## Nb3VSe8 (Imm2, no. 44)
rVV10 results
net spin moment: 0.24 μB per atom